DFT results

We ran DFT (r2SCAN) on PdGe64 (space group R-3m) and found that its D_calc is 5.34 g/cm3, its energy above the convex hull of competing phases is 30 meV/atom and its cohesive energy per atom is 3.87 eV atom⁻¹. When PtRu3 (space group P-3m1, trigonal) is calculated with DFT (r2SCAN), the atomic volume is 14.0 Å3/atom. We ran DFT (r2SCAN) on Ti4Cd2N3 (space group P-6m2, hexagonal) and found that its K_0 is 159 GPa. When Rh2Sr3O9 (space group R-3c, rhombohedral) is calculated with DFT (r2SCAN), the ΔH_f is -1.76 eV atom⁻¹. We ran DFT (r2SCAN) on a neutral N monovacancy in SnGa4In2ZnN8 (space group P-4, tetragonal) (under nitrogen-rich conditions) and found that its defect formation enthalpy ΔH_f is 1.08 eV. When MgBe4Se2S3 (space group Cmc21) is calculated with r²SCAN+rVV10, the shear modulus is 47 GPa and the elastic modulus (E) is 118 GPa. When TiO2 (space group P21/c) is calculated with hybrid DFT (HSE06), the magnetic moment is 0.00 μ_B/atom. When Cu3LiI4 (space group Pnma, orthorhombic) is calculated with HSE06+D3, the theoretical smallest direct gap is 3.18 eV, the theoretical E_g (with SOC) is 2.95 eV, the D_calc is 5.40 g/cm3 and the energy above the convex hull of competing phases is 31 meV/atom. We ran DFT (r2SCAN) on ordered Mg0.25Cd0.75O (space group R-3m, rhombohedral) and found that its D_calc is 7.29 g/cm3, its energy above the convex hull of competing phases is 45 meV/atom and its cohesive energy per atom is 3.68 eV atom⁻¹. We ran r²SCAN+rVV10 on Ac2MgHfTe6 (space group P21/c) and found that its theoretical band gap is 0.13 eV. We ran DFT (r2SCAN) on the (20-1) In3Cu3Pd4Ni2 surface (space group P-1, triclinic) (without spin polarization) and found that its surface energy per unit area is 1.27 J/m2. We ran DFT (r2SCAN) on spinel Rh2MgO4 (space group Fd-3m, cubic) and found that its D_calc is 6.26 g/cm3, its energy above the convex hull of competing phases is -7 meV/atom and its cohesive energy per atom is 4.91 eV atom⁻¹.